Calculated properties

formula  space group  system  method  remark  QTAIM atomic charge [e]  minimum N-Ta distance [Å]
TaN(111)  Fm-3m  cut across a 1.27 Å interplanar spacing, 17.8 Å slab with Ta and N terminations on opposite faces, 3.11 × 5.38 Å reconstructed supercell, Ta-terminated surface, N lying 2.12 Å under the outermost atom  DFT-r2SCAN  in r2SCAN the structure is unstable, or nearly so, even before it's strained; may depend on the slab's thickness; the slab may have begun to change phase, so it may depend on the thickness; the clean faces are a reconstruction, which may need heat to form; the slab has begun to turn into another phase  -1.83  2.144